antiparallel bilayer of BN midway between Ab Ba and Ab Cb stacking, stacking listed bottom to top, anions in uppercase by RPA@PBEsol on r2SCAN+rVV10 geometries (remark: not checked against measurements; sensitive to the layer spacing, which this method didn't relax) => energy relative to Ab Ba stacking 7.24 meV per unit cell